When OH adsorbed on Mo(110) precovered with 5.3 Br per nm² (1.12 nm² cell) is calculated with rev-vdW-DF2, the minimum adsorbate–surface O–Mo distance is 2.12 Å and the intramolecular O–H bond length of the adsorbed species is 0.97 Å.

When 2,2,6,6-tetramethyl-3,5-heptanedione (enol) adsorbed on bare β-Mo2N(001) (coverage 0.69 per nm², intact) is calculated with rev-vdW-DF2 (remark: the surface is metastable, as it has a lower form), the shortest O-Mo bond length between adsorbate and surface is 2.05 Å.